Calculated properties

| Compound | Space group | Case | Theory | Remark | Result | observed |
|---|---|---|---|---|---|---|
| CdAg2Se4 | #88 | at 6 GPa | r²SCAN+rVV10 | - | calculated direct gap E_g,dir 0.714 eV | - |
| Sn3S2Se4 | P-3m1 | +4.5% biaxial strain in the (0001) plane, other dimensions held | HSE06+D3 | - | calculated direct gap E_g,dir 1.502 eV; ΔE vs. the undeformed cell 42.53 meV atom⁻¹; ⟨σ_∥⟩ (tension positive) 5.343 GPa | - |
| AlIn5P4As2 | #156 | - | r²SCAN+D4 | - | calculated direct gap E_g,dir 0.801 eV | - |
| 3R-WS2 | R3m | +1% uniaxial strain along [11-20], other dimensions held | HSE06+D3(BJ) | - | calculated direct gap E_g,dir 2.256 eV | unstrained WS2 (3R, R3m): smallest direct gap = 2.06 eV (77 K, A exciton transition energy, exciton binding not added) |
| InTlK2O4 | #10 | - | DD-RSH-CAM+SOC | - | calculated direct gap E_g,dir 3.893 eV | - |
| BiCoS | #31 | under biaxial strain of +2.25% in the (010) plane, other dimensions fixed | HSE06 | doubtful | calculated direct gap E_g,dir 0.648 eV | - |
| ordered Ge0.25Si0.75 | #160 | - | GFN1-xTB (tight binding) | - | calculated direct gap E_g,dir 0.969 eV | - |
| SnRb2TeO6 | #146 | at the lattice parameters of K2SnTeO6 | TASK | - | calculated direct gap E_g,dir 4.424 eV | - |
| ordered AlP0.5As0.5 | #12 | at the lattice parameters of Ga2PAs | PBEsol | - | calculated direct gap E_g,dir 0.451 eV | - |
| Cd5OS4 | #119 | - | HSE06 | - | calculated direct gap E_g,dir 1.711 eV | - |
| BiSb3S6 | #8 | at 0.5 GPa | HSE06+D3(BJ) | - | calculated direct gap E_g,dir 1.006 eV | - |
| Al7N3Sb4 | #146 | - | PBEsol | - | calculated direct gap E_g,dir 0.912 eV | - |